DFT results

Crystal; Symmetry; Case; Method; Remark; Result; measured
dhcp Al; P63/mmc; (0001) surface, 7.0 Å film; MACE-MPA-0 (machine-learned potential); -; surface energy 0.74 J/m²; Al (Fm-3m): mean surface energy = 1.14 J/m² (at 23-32% of melting temperature, possibly oxidized surface, void annealing)
cubic InSn3; Fm-3m; -; PBE+D3; doubtful: the cell and its end members may not have kept one structure; energy of mixing from In and Sn in the Im-3m structure -7.379 meV/atom; -
Ge3Si; P3m1; -; DFT (PBEsol); -; "lattice constant a 3.966 Å; lattice constant c 13.01 Å"; -
(11-20)-oriented trigonal Ga3PAsSb surface; P3m1; 4.1 Å slab; DFT (PBE); -; ionization energy 5.04 eV; -
orthorhombic W3GeSi5; Fmm2; As_Si center (next to 3 Ge, 2 Si and 5 W), 1 out of 15; DFT (PBE); -; substitution energy 1.13 eV; -
AlSb; F-43m; (110) surface, 17.4 Å film; RPBE+D3; doubtful: it includes the strain energy of another functional's geometry; surface energy 0.69 J/m²; -
orthorhombic Mo2WO9; Cmmm; -; DFT (PBEsol); -; "shear modulus (Hill average) 110.3 GPa; Young's modulus (Hill average) 273.7 GPa; highest zone-centre vibration of the computed cell 935.2 cm⁻¹"; -
Cu2WS2Se2; Cmm2; sheet, 1 layer; PBE+D3(BJ); -; formation energy -0.23 eV per atom; -
(1 1 1)-oriented fluorite cadmium difluoride surface; Fm-3m; 12.7 Å slab; DFT (PBEsol); -; electron affinity 5.36 eV; CdF2 (fluorite, Fm-3m): electron affinity = 4 eV (single crystal, photoemission yield)
orthorhombic Ti2GaSi; Pmc2_1; -; SevenNet-l3i5 (machine-learned potential); without LO-TO splitting; highest zone-center phonon 385 cm⁻¹; -
(1 1 0)-oriented NaCl-type rubidium bromide surface; -; 9.7 Å slab; DFT (PBEsol); -; surface energy 0.21 J/m²; -
(1 1 0)-oriented full-Heusler Co2MnSi surface; -; 7.9 Å slab; DFT (PBE); -; "density of states within about 0.2 eV of the Fermi level 0.681 states/eV per atom; spin polarisation near the Fermi level 15.43 %; largest spin moment on one atom 3.362 μB"; -
AuIn4; I4/mmm; neutral Au vacancy, 25-atom cell, In-rich; r2SCAN meta-GGA; -; formation energy -0.37 eV; -
(0 0 1)-oriented cristobalite-type germanium oxide surface; P4_12_12; 7.3 Å slab; DFT (PBE); -; ionization energy 8.09 eV; -
AlTaO4; C2/m; (001) surface, 6.2 Å film; r2SCAN meta-GGA; -; ionization energy 7.14 eV; -
(1 0 0)-oriented monoclinic Pd2Ni3 surface; C2/m; 11.2 Å slab; r2SCAN meta-GGA; -; magnetic moment 0.63 μB per atom; -
rhombohedral Mg8ZnCdO10; R-3m; -; SevenNet-l3i5 (machine-learned potential); -; volume 10.1 Å³ per atom; -
HfGeSi2O8; Pmm2; neutral O vacancy (site 4 of 8), 24-atom cell, from the pure elements; DFT (PBEsol); -; formation energy 4.85 eV; -
orthorhombic CsBC7; Amm2; -; DFT (PBEsol); -; formation energy -0.13 eV per atom; -
Fe2CoPd; P4/mmm; (110) surface, 5.7 Å film; DFT (PBE); doubtful; spin polarisation near the Fermi level -61.05 %; -
monoclinic Tl3NSe2S; Cm; -; DFT (PBE); -; volume 27.4 Å³ per atom; -
monoclinic MgPb4SnSe2S4; Pm; -; PET-OMAD-S (machine-learned potential); -; "shear modulus (Hill average) 25.34 GPa; Young's modulus (Hill average) 65.52 GPa; highest zone-centre vibration of the computed cell 228.7 cm⁻¹; energy of mixing from MgPb4SnS6 and MgPb4SnSe6 in the P2/m structure 5.162 meV/atom"; -
(10-10)-oriented rhombohedral TiNbRu4Al2 surface; R-3m; 6.2 Å slab; WC; doubtful: it includes the strain energy of another functional's geometry; surface energy 3.11 J/m²; -
monoclinic Cd4MnS5; Cm; neutral V_Cd center (site 4 of 4), simulation box of 30 atoms; DFT (PBEsol); doubtful: the moment doesn't fit the electron count, so bands are partly filled on this k-mesh; "net spin moment of the cell 13.45 μB; largest spin moment on one atom 3.970 μB"; -
(11-20)-oriented WC-type tantalum(III) nitride surface; -; 8.8 Å slab; r2SCAN meta-GGA; -; density of states within about 0.2 eV of the Fermi level 0.483 states/eV per atom; -
trigonal kalsilite (KAlSiO4); -; Ba_K center, 25% Ba doping; PBE0; -; "computed widest gap near the Fermi level 5.024 eV; computed gap between filled and empty levels 0.959 eV; net spin moment of the cell 0.999 μB; largest spin moment on one atom 0.062 μB"; -
(0 0 1)-oriented tetragonal In2MoO6 surface; P4_2/mnm; 9.6 Å slab; DFT (PBEsol); -; ionization energy 4.71 eV; -
orthorhombic InCr3O4Cl4; Pmm2; sheet, 1L; LDA+U; -; largest spin moment on one atom 2.980 μB; -
(0 1 0)-oriented orthorhombic In2GaSb3 surface; Imm2; 20.3 Å slab; r2SCAN+rVV10; doubtful: it includes the strain energy of another functional's geometry; surface energy 0.58 J/m²; -
cubic Ge3As4; P-43m; neutral V_As center, Ge-rich case, periodic cell with 28 atoms; PW91; doubtful: it includes the strain energy of another functional's geometry; formation energy 1.44 eV; -
hexagonal SiO2 (silicon(IV) oxide); P6_322; neutral Li_i center, simulation box of 36 atoms; HSE06 hybrid DFT; -; "computed widest gap near the Fermi level 6.670 eV; computed gap between filled and empty levels 0.000 eV"; undoped SiO2 (phase not stated): band gap = 9.0 eV (indirect)
diamond cubic elemental silicon; -; P_Si center, 1 out of 32; MACE-MPA-0 (machine-learned potential); -; substitution energy -0.03 eV; -